Simulation summary

When AlYCO (P63mc) is calculated with HSE, the computed smallest direct gap is 3.135 eV and the median energy of the optical transitions is 6.772 eV.

When TaMg2N3 (C2/c) (ε_[010] = -1.5%, uniaxial) is calculated with GGA-PBEsol, the computed smallest direct gap is 2.311 eV.

We ran mBJ on MgZnAsO4F (C2/c) and found that its computed smallest direct gap is 5.551 eV.

We ran CAM-B3LYP on Sb7O5F11 (C2) (under 7.5 GPa pressure) and found that its computed smallest direct gap is 7.979 eV.

We ran TPSS on SrLaAlO4 (LSAO) (I4mm) and found that its computed smallest direct gap is 3.350 eV.

When AgNCO (Cmcm) (at 4 GPa) is calculated with r²SCAN+D3(BJ), the computed smallest direct gap is 2.312 eV.

We ran HSE on BaZrSe3 (barium zirconium selenide) (I4/mcm) and found that its computed smallest direct gap is 1.410 eV, its elastic constant C11 is 94.55 GPa, its elastic constant C12 is 39.01 GPa, its elastic constant C13 is 45.83 GPa and its elastic constant C33 is 130.1 GPa.

When GaSnAgF6 (P3) (+1.5% (0001) biaxial strain) is calculated with HSE, the computed smallest direct gap is 5.280 eV.

In experiments on unstrained GaInO3 (β-Ga2O3 type, C2/m), the band gap is 3.3 eV (approximate). When hexagonal GaInO3 (P63/mmc) ([11-20], [0001] shear strain component = +3.38%) is calculated with QSGW, the computed smallest direct gap is 4.657 eV.

We ran HISS on RhScLiSb (F-43m) and found that its computed smallest direct gap is 1.547 eV and its hole mass (harmonic mean over directions) is 0.264 m_e.

When AlIn2P2As (Cm) (cell parameters taken from In2GaP2As) is calculated with HSE, the computed smallest direct gap is 1.707 eV and the hole mass (harmonic mean over directions) is 0.228 m_e.

When BeHgMgS3 (P3m1) is calculated with GGA-PBEsol, the computed smallest direct gap is 1.011 eV.

When LiZrIrSi (F-43m) is calculated with SCAN+rVV10, the computed smallest direct gap is 2.264 eV.

When Al3InP2SbAs (Cm) (ε_biax = +2% in the (100) plane, all other strains zero) is calculated with MN12-SX, the computed smallest direct gap is 1.180 eV.

We ran GGA-PBEsol on HgZn3S3Se (P3m1) (remark: doubtful: the gap is so narrow that the bands may be crossed or inverted) and found that its computed smallest direct gap is 0.130 eV.

We ran M06-2X on C14H14Cl2N2OHg (P-1) (cell parameters taken from C14H14Cl2N2OZn) and found that its computed smallest direct gap is 5.309 eV.

When C4F6 (R-3m) (under 1.5 GPa pressure) is calculated with GLLB-SC, the computed smallest direct gap is 9.261 eV.

We ran rVV10 on C6H12N2PdS4 (P-1) (under 1.5 GPa pressure) and found that its computed smallest direct gap is 2.061 eV.

When stannite-type SnCdCu2Te4 (+2.4% (110) biaxial strain) is calculated with HSE, the computed smallest direct gap is 0.426 eV.

We ran M08-SO on Cu4UO5 (I4/m) and found that its computed smallest direct gap is 5.678 eV.

We ran HSE on Na3BrI2 (Imm2) and found that its computed smallest direct gap is 4.814 eV.

We ran r²SCAN on GeSi4 (I-4m2) and found that its computed smallest direct gap is 0.708 eV.

We ran PBE0 on Ge4SSe3 (Pm) (ε_[010] = -1%, uniaxial) and found that its computed smallest direct gap is 2.208 eV.

When C6F4I2 (P21/c) (-1% biaxial strain in the (001) plane) is calculated with DD-r²SCANH, the computed smallest direct gap is 5.636 eV.